We ran DFT (r2SCAN) on MgHfRhIn in P4mm, no. 99 and found that its magnitude of CQ(Hf) is 838 MHz, its position of the highest-frequency peak in the hafnium NQR spectrum is 180 MHz, its principal EFG component Vzz at the Rh site is -0.62 ×10²¹ V/m², its ηQ(Rh) is 0.00, its principal EFG component Vzz at the In site is -1.87 ×10²¹ V/m² and its ηQ(In) is 0.00.